Computed values

| crystal | symmetry | functional | result |
|---|---|---|---|
| cubic Al2RuLi | #225 | DFT-r2SCAN | density 5.01 g/cm³; energy above competing phases 63 meV/atom; cohesive energy 4.28 eV/atom; states at Fermi level 0.36 per eV per atom |
| orthorhombic Ba2Ge2TeO9 | #23 | DFT-r2SCAN | density 5.75 g/cm³; energy above competing phases 103 meV/atom; cohesive energy 4.89 eV/atom |